DFT results

Q: What does BLYP give for MgCd3Se3Te [Amm2]?
A: The mean electron effective mass is 0.08 m_e.